First-principles data

hybrid DFT (HSE06) gives Cd₂Ga₂Sn₃ (C2/c) (P1̄ ordering, 75% unlike pairs) a density of states N(E) averaged over approximately E_F ± 0.4 eV of 0.388 states/eV per atom.
DFT (r2SCAN) gives Pd₂SnSb (Amm2) (remark: doubtful) a density of states N(E) averaged over approximately E_F ± 0.4 eV of 0.334 states/eV per atom.